Computed values

formula  symmetry  system  theory  volume [Å³ per atom]
Na3BiSe3 (sodium bismuth selenide)  P2_13, #198  external pressure of 1 GPa  PBE  25.2